ordered Hg0.2Zn0.8Te (I-4m2), at 4 GPa
functional: SevenNet-0 (machine-learned potential)
remark: without LO-TO splitting
highest optical phonon frequency at Γ: 188 cm^-1

ordered In0.25Al0.75As0.25Sb0.75 (Cm), at 2 GPa
functional: HSE
atomic volume: 27.9 Å3/atom